According to r2SCAN+rVV10, monoclinic CuMnBiSe₃ (P2₁/m, monoclinic) (remark: not the ground state) has a largest single-site spin moment (m_max) of 4.468 μB.
According to GGA-PBEsol, Nb_{Hf}× (11-fold site) in trigonal Hf₆NbSn₂ (P31m, trigonal) (27-atom supercell, elemental reference states) has a formation energy of 0.69 eV.